{"formula": "reaction Co(acac)2* → Co(CH3C(O)CHC(CH2)O)(acac)* + H* on Al/Co-terminated CoAl(110)", "case": "acac: acetylacetonate", "xc": "harmonic transition-state theory on r²SCAN+rVV10//rev-vdW-DF2", "remark": "the same calculation in rev-vdW-DF2 missed its lab check on barriers; the program warned about an electronic state; the energy of spin polarization is rev-vdW-DF2's; may be bound too weakly, as this method favours another spin; the slab's lower magnetic state isn't used", "log10(k_rev/s⁻¹) at 300 °C, per site at unit coverages": 5.1}
{"formula": "reaction Al(C2H5)(Cp)* → Al(Cp)* + C2H5* on Al-terminated Ni2Al3(10-11)", "xc": "harmonic transition-state theory on RPBE//rev-vdW-DF2", "remark": "the barrier may be far too high, as the path may not begin at the reactant's lowest pose", "log10(k_rev/s⁻¹) at 300 °C, per site at unit coverages": -0.3}
{"formula": "dissociation of adsorbed SiH4 into adsorbed SiH3 and H on F-precovered Ru(0001) (11.8 F atoms per nm²)", "case": "1.02 nm² surface supercell", "xc": "harmonic transition-state theory on r²SCAN+rVV10//rev-vdW-DF2", "remark": "the same calculation in rev-vdW-DF2 missed its lab check on clean surfaces' barriers; an adsorbed state may be short-lived; the barrier may be too high, as the path starts above the reactants' lowest state; the layer rearranges into a higher form than its reference, and a lower one may exist; a lower path, on which other bonds change too, may exist; the barrier may be too low, as DFT didn't follow the whole path", "log10(k_rev/s⁻¹) at 300 °C, per site at unit coverages": 9.9}
{"formula": "SiH2I2* → SiHI2* + H* on Co/Si-terminated CoSi(100) with 2.6 acac per nm²", "case": "1.56 nm² cell, acac: acetylacetonate", "xc": "harmonic transition-state theory on RPBE//rev-vdW-DF2", "log10(k_rev/s⁻¹) at 300 °C, per site at unit coverages": 12.1, "decadic logarithm of the reactive sticking coefficient at 300 °C in the absence of blocking by the layer": -7.5}
{"formula": "reaction Cu(P(CH3)3)(Cp)* + H* → Cu(P(CH3)3)* + CpH* on Al/Cu-terminated θ-CuAl2(101)", "xc": "harmonic transition-state theory on RPBE//rev-vdW-DF2", "remark": "only an estimate, as no saddle converged", "log10(k_rev/s⁻¹) at 300 °C, per site at unit coverages": 5.5}
{"formula": "Si3H8* ⟶ SiH3SiHSiH3* + H* on a 15.8 nm⁻² Si-precovered, Si-terminated PtSi(011) surface (b < a < c)", "case": "1.58 nm² surface supercell", "xc": "harmonic transition-state theory on rev-vdW-DF2", "remark": "this method missed its lab check on clean surfaces' barriers; the surface itself rearranges; the layer rearranges into a lower form than its reference; an adsorbed state may be short-lived; the search may have missed a lower arrangement of the layer", "log10(k_rev/s⁻¹) at 300 °C, per site at unit coverages": -4.2}
{"formula": "Si3H8* → SiH3SiH2SiH2* + H* on Br-precovered, Si-terminated tetragonal MoSi2(112) (6.5 Br/nm²)", "case": "1.24 nm² surface supercell", "xc": "harmonic transition-state theory on RPBE//rev-vdW-DF2", "remark": "the surface itself rearranges; the layer rearranges into a higher form than its reference, and a lower one may exist; the layer has a lower arrangement that the search missed", "log10(k_rev/s⁻¹) at 300 °C, per site at unit coverages": 3.2}
{"formula": "loss of one O atom from adsorbed O3 to the Ni(111) surface, leaving O2* and O*", "xc": "harmonic transition-state theory on optB88-vdW//rev-vdW-DF2", "remark": "the same calculation in rev-vdW-DF2 missed its lab check on barriers; it probably has a faster way to split; no saddle, as the path falls straight to the products; further bonds break past the saddle", "log10(k_rev/s⁻¹) at 300 °C, per site at unit coverages": -8.7}